DFT results

We ran r2SCAN on HSE06 geometries on a substitutional germanium impurity at the phosphorus site in zinc-blende gallium phosphide (charge 0, spin 1/2, about C1 symmetry, nucleus: P with 4 Ga at 2.36 to 2.39 Å, 3.8 Å from the atom with the most spin) (remark: sensitive to the k-mesh; the isotropic part lacks core polarization) and found that its isotropic ³¹P hyperfine coupling a is 43.5 MHz and its axial ³¹P hyperfine coupling b (A∥ = a + 2b) is 21.6 MHz.